DFT results

* ZrTiN (Pmmn), P at the N position, site fraction 1/8: r²SCAN density of electronic states g(E) within roughly 0.4 eV on either side of the Fermi level 0.636 states/eV per atom
* K2MnHgCl6 (P-1), (110) surface, 14.4 Å film: GGA-PBEsol (remark: not the ground state) γ_surf 0.06 J m⁻²
* Y₃MnAl₃Ge₂ (P6̄2m): GGA-PBEsol mean atomic volume 19.0 Å3/atom
* Ru₂Si (C2/m): r2SCAN+rVV10 density of electronic states g(E) within roughly 0.2 eV on either side of the Fermi level 0.624 states/eV per atom